[Stillinger-Weber (force field)] CdZn2HgSeTe3 in Cm, (001) in-plane biaxial strain of +2%: lowest optical phonon at the zone centre (negative if imaginary) = 67.67 cm⁻¹
[PBEsol] AgHg2Ga in R3m: elastic constant C13 = 60.28 GPa, elastic constant C33 = 107.0 GPa, elastic constant C44 = 16.36 GPa, Poisson's ratio (Hill average) = 0.413, longitudinal speed of sound in a polycrystal = 2.633 km/s, transverse speed of sound in a polycrystal = 1.016 km/s